1. wurtzite gallium mononitride, pair made of Cd on the Ga site and Ge on the Ga site, charge +1, spin 1/2, about C1 symmetry, nucleus: Cd with 4 N at 2.13 to 2.27 Å, part of the defect, 2.27 Å from the atom with the most spin: DD-PBE0 on HSE06 geometries site spin magnetisation (Voronoi-cell integration) 0.041 electrons
2. vacancy-compensated Ga-doped Zn0.67Mg0.33O in the layered hexagonal phase, kept flat, with 4.17% Ga and 2.08% vacancies per cation site, relaxed lattice parameters and positions (zero stress), one Zn29Mg16Ga2O48 SQS, no configurational averaging: r²SCAN (remark: the same calculation in HSE06 missed its lab check) calculated band gap E_g (counting any defect levels) 1.87 eV
3. fcc metallic silver, pair made of a substitutional vanadium impurity and an Ag vacancy, at the global minimum of its migration energy profile: GGA-PBEsol solute local moment 2.6 Bohr magnetons, defect-induced magnetic moment change ΔM 3.5 Bohr magnetons
4. gas-phase abstraction Rh(acac)(cod) + CH3 → Rh(cyclo[CH2CH2CHCHCH2CHCHCH])(acac) + CH4, acac: acetylacetonate, cod: 1,5-cyclooctadiene: PBE0-D3(BJ)//ωB97X-D3(BJ) (remark: the same calculation in ωB97M-V missed its lab check on activation energies) enthalpy of the doublet transition state relative to the separated reactants at 298 K 17.8 kJ mol⁻¹
5. amorphous InGaZnO_x (In/Ga/Zn molar ratio 2/3/1), Ga atom (neighbours O at 1.83, 1.84 and 1.85 Å; H at 1.62 Å; nearest metal Ga at 3.19 Å; 1.62 Å from the defect) at an O vacancy holding one H (charge +1; as H on metal; the missing O was bonded to 2 In and 2 Ga; nearest metals Ga at 1.9 Å, In at 2.3 Å, Ga at 2.5 Å, In at 2.8 Å and Ga at 3.6 Å): HSE06 on r2SCAN geometries (remark: such values missed their lab check; a learned potential made the glass) ⁷¹Ga C_Q 3.1 MHz, quadrupole asymmetry parameter η 0.62
6. the reaction Ru(CH2CHCHCH2)(PhEt)* → Ru(cyclo[C(CH2CH2)CHCHCHCHCH])(CH2CHCHCH2)* + H* on Ru(10-15) precovered with 5.9 CO per nm², 1.69 nm² cell, PhEt: ethylbenzene: harmonic transition-state theory on r2SCAN+rVV10//rev-vdW-DF2 (remark: the same calculation in rev-vdW-DF2 missed its lab check on clean surfaces' barriers; any barrier to entering the layer is left out; may be too fast, as any rise to the separated fragments isn't counted) log10(reaction probability per collision from the gas) at 300 °C, site blocking by the layer ignored 0.0
7. α-cristobalite SiO2(101) with 4.9 single silanols per nm², band of the bend of CH bonded to two C and Ru (the 2nd highest in wavenumber of 5 such; one mode per cell) at the reacting site before the step O-Ru(C5H5)* + HCOOH → O-Ru(O2CH)* + CpH (earlier: RuCp2 binds at O-H and loses Cp as CpH), 1.6 nm² cell: rev-vdW-DF2 (remark: not checked against measurements) integrated IR absorption intensity per cell, polarised along the surface normal 0.0 km/mol
8. amorphous In-Ga-Zn oxide (In:Ga:Zn = 1:3:2), O atom (bonded to 2 Ga and 1 Zn; 2.88 Å from the defect) at interstitial H (charge -1; as a hydroxyl; nearest metals Ga at 2.3 Å, Zn at 2.5 Å, Zn at 3.0 Å, In at 3.2 Å and Zn at 3.4 Å): HSE06 on r2SCAN geometries (remark: such values missed their lab check; a learned potential made the glass; metals trap two of the electrons, and in HSE06 such forms are almost never as stable as charge +1) ¹⁷O quadrupolar coupling constant C_Q 5.15 MHz
9. NbF5* → NbF4* + F* on Si-terminated NbSi2(10-12) with 13.7 Si/nm² preadsorbed, in-plane cell area 1.53 nm²: optB88-vdW//rev-vdW-DF2 (remark: the same calculation in rev-vdW-DF2 missed its lab check on clean surfaces' barriers; the layer has a lower arrangement that the search missed) apparent activation barrier, referenced to the gas-phase reactant -0.94 eV, transition-state energy relative to that on the clean surface, both referenced to the gas phase -0.17 eV
10. the first intermediate in the aqueous cleavage of the Sn-O bond of Sn(CH3)(OH)2-OSn(OH)2CH3 (a cluster model of a tin-oxo resist) by two HF, 3 further explicit waters, etchant at 1 mol/L, its parts already together, a path on which the metal first binds the new group; at this point: with the bond whole and a new group other than water on the metal: B3LYP-D4/C-PCM ∠(new ligand–central atom–leaving group) 78 degrees
11. WN [Pm-3m], dissolved Ga, rich limits set by the pure elements or spontaneous vacancies, ignoring other compounds: RPBE on r2SCAN geometries (remark: not checked against measurements) equilibrium E_a for interstitial diffusion from the ground-state site, W-rich 5.11 eV, equilibrium E_a for interstitial diffusion from the ground-state site, N-rich 5.11 eV
12. Ge(110) surface with its remaining dangling bonds terminated by H, reaction GeCl2(g) → GeCl2* (addition to dangling bonds; the Ge atom bridges the two sites) at two bonded surface atoms (bare Ge and bare Ge), A = 1.36 nm² per surface cell: transition-state theory on RPBE//r2SCAN+rVV10 (remark: r2SCAN+rVV10 missed its lab check on barriers; a barrierless path may exist; a lower path may exist) log₁₀ of the rate of crossing the barrier from the gas, per free site, in s⁻¹, at p = 1 Torr and T = 400 °C 0.3, log₁₀ of the rate of crossing the barrier from the gas, per free site, in s⁻¹, at p = 1 Torr and T = 500 °C 0.5, log10 k (s⁻¹) for barrier crossing from the adsorbed state, 300 °C 10.7
13. amorphous InGaZnO_x (In/Ga/Zn molar ratio 3/2/1), O atom (bonded to 2 In and 2 Zn; 3.52 Å from the defect) at an O vacancy (charge 0; the missing O was bonded to 1 In, 2 Ga and 1 Zn; nearest metals Ga at 1.8 Å, In at 1.8 Å, Zn at 2.5 Å, Ga at 2.5 Å and Ga at 3.5 Å): LAK on r2SCAN geometries (remark: such values missed their lab check; a learned potential made the glass) ¹⁷O quadrupolar coupling constant C_Q 2.78 MHz
14. silicon (001) (clean, 2x1 reconstruction), band of the wag of GeH2 bonded to Ge (one mode per cell) at the reacting site after the step Ge2H6(g) → Ge2H5* + H* (at neighbouring atoms of two dimers in one row (bare Si and bare Ge)), in-plane cell area of 2.4 nm²: r2SCAN+rVV10 (remark: not checked against measurements; the product may have lower forms) integrated IR absorption intensity per cell, polarised along the surface normal 18 km/mol
15. gaseous [CuF]2, name: copper monofluoride dimer: G0W0@ωB97X-D3(BJ)//ωB97X-D3(BJ) (remark: not checked against measurements) electron binding energy of occupied level 1, numbered downward from the highest with degenerate levels taken together 9.1 eV, electron binding energy of occupied level 2, numbered downward from the highest with degenerate levels taken together 9.8 eV, electron binding energy of occupied level 3, numbered downward from the highest with degenerate levels taken together 10.5 eV, electron binding energy of occupied level 4, numbered downward from the highest with degenerate levels taken together 11.5 eV, electron binding energy of occupied level 5, numbered downward from the highest with degenerate levels taken together 11.9 eV, electron binding energy of occupied level 6, numbered downward from the highest with degenerate levels taken together 12.2 eV
16. O vacancy with added H and Cl near the interface of nitrided SiO2 on the polar faces of 4H-SiC, nitrided a-SiO2 on 4H-SiC(0001), Si face, interface 1, 0.9 Å into the SiO2: HSE (remark: one site in one model; not checked against measurements) energy to remove the bound H and Cl as free atoms at constant charge 0 5.92 eV, binding energy (positive if bound) relative to a free H atom and a free Cl atom (Fermi level at the VBM of 4H-SiC) 5.43 eV, binding energy (positive if bound) relative to a free H atom and a free Cl atom (Fermi level at mid-gap of 4H-SiC) 5.92 eV, binding energy (positive if bound) relative to a free H atom and a free Cl atom (Fermi level at the CBM of 4H-SiC) 5.92 eV